DFT results

According to HSE06 on r2SCAN geometries, an O atom (bonded to 3 Ga; to 2 Ga and 1 Zn without the defect; 2.01 Å from the defect) at an O vacancy (charge +2; the missing O was bonded to 1 Ga and 2 Zn; nearest metals Ga at 2.0 Å, Ga at 3.0 Å, Zn at 3.0 Å, Zn at 3.0 Å and Ga at 3.1 Å) in amorphous InGaZnO₄ generated with a cooling rate of 270 K/ps (remark: such values missed their lab check; a learned potential made the glass; includes a lasting rearrangement of the glass) has a C_Q (e²qQ/h) of ¹⁷O of 6.12 MHz.